* Pd6NiAg2Sn3 (space group C2/m): PBEsol average distance between Ni and its 12 nearest neighbours 2.784 Å, average distance between Ag and its 12 nearest neighbours 2.835 Å